First-principles data

| Crystal | System | Method | Remark | Result |
|---|---|---|---|---|
| the gas-phase reaction [GaBr3]2 → 2 GaBr3 | - | ωB97M(2)//PBE0-D3(BJ) | - | dissociation enthalpy at 298 K 84.2 kJ/mol |
| InCl₃ on a β-Si₃N₄(0001) substrate with NH₂ and NH areal densities of 6.0 and 6.0 nm⁻², respectively | coverage 0.67 per nm², intact | ωB97M-V//r²SCAN+rVV10 | not checked against measurements; counts from the monomer, though the vapour can be largely dimers | adsorption energy (negative if bound) -2.01 eV |
| amorphous In-Ga-Zn oxide (In:Ga:Zn = 2:3:1) | Ga atom (bonded to 4 O; 3.55 Å from the defect) at an O vacancy (charge 0; the missing O was bonded to 1 In and 2 Ga; nearest metals Ga at 1.5 Å, Ga at 1.5 Å, In at 2.3 Å, Ga at 2.7 Å and Ga at 3.5 Å) | LAK on r²SCAN geometries | such values missed their lab check; a learned potential made the glass | quadrupole coupling C_Q of ⁷¹Ga -23.1 MHz |
| w-AlN:Sc with Sc at 50% of cation sites | (0001) film at -1% biaxial strain, one quasi-random Al24Sc24N48 cell | r²SCAN+rVV10 | this method missed its lab check | optical permittivity perpendicular to c 5.32; optical permittivity along c 5.64 |
| pristine Ru(0001) | reaction Hf(NO3)4 → HfN4O12* (with its ring open) at a full inhibitor layer of acetylacetone (enol) (bound by Hacac → C5H7O2* + ½ H2; 2.5 per nm²), less one molecule per cell,, 1.57 nm² cell, gas at 10 Pa | transition-state theory on optB88-vdW//r²SCAN+rVV10 | not checked against measurements; other bonds change too; with estimated vibrations | log10 of the reverse rate constant in s⁻¹ (250 °C) 0.4; log10 of the reaction probability per collision (250 °C) 0.0 |
| amorphous indium-gallium oxide (3:1 In:Ga) | In atom (bonded to 6 O; 3.36 Å from the defect) at interstitial H (charge -1; as H on metal; nearest metals In at 1.9 Å, In at 2.0 Å, In at 3.2 Å, In at 3.4 Å and In at 3.5 Å) | r²SCAN | such values missed their lab check, which had only other elements; a learned potential made the glass; usually not the lowest form at this charge | quadrupole coupling C_Q of ¹¹⁵In 308 MHz; field-gradient asymmetry η 0.20 |
| aqueous cleavage of the Si-N bond of Si(OH)2-NH in the ring Si(OH)2NH(SiH2NH)3 (a cluster model of silicon nitride) by F⁻ | 3 further explicit waters, etchant at 1 mol/L, associative path | ωB97M-V/SMD//B3LYP-D4 | this method missed its lab check; ωB97M-V's Si-N barriers are far below those from measured etch rates | Gibbs energy barrier at 25 °C (largest rise from the reactants or any minimum reached first) 75.2 kJ/mol; log10 of the Eyring rate per bond in s⁻¹ (25 °C, 1 mol/L of etchant) -0.4; log10 of the second-order Eyring rate constant per bond in L mol⁻¹ s⁻¹ (25 °C, dilute limit) -0.4 |
| zinc-blende Si₀.₅Ge₀.₅ | B–vacancy complex (BSi–VSi), an ordered alloy, charge -1, Cs symmetry, local vibrational mode: the highest of 3, mainly a stretch of Ge-B | RPBE at r²SCAN's lattice | another spin is lower in r2SCAN | harmonic wavenumber (64-site cell, one k-point) 560 cm-1 |